Calculated properties

According to optB88-vdW, Au2Cu2In3Sn [Pmm2] (-0.5% biaxial strain in the (001) plane) has a D(E) averaged from about 0.2 eV below to about 0.2 eV above EF of 0.328 states/eV per atom.

According to r2SCAN, Co1 Ni1 Si2 [Pmn21, No. 31] (+3% biaxial strain in the (100) plane, other dimensions held) has a D(E) averaged from about 0.2 eV below to about 0.2 eV above EF of 0.353 states/eV per atom.